Computed values

compound; system; method; remark; Gibbs energy of the fifth transition state relative to the separated reactants (Ge-O forms, O-O breaks and 2 H transfers, 25 °C) [kJ/mol]; ΔG(separated reactants → product complex) at 25 °C [kJ/mol]
the aqueous oxidation of the Ge-Si bond of GeH(OH)2-SiH3 (a cluster model of SiGe) by H2O2 with F⁻; 3 further explicit waters, etchant at 1 mol/L, its parts already together, multistep oxidation; ωB97M-V/SMD//B3LYP-D4; this method missed its lab check; 65.5; -452.9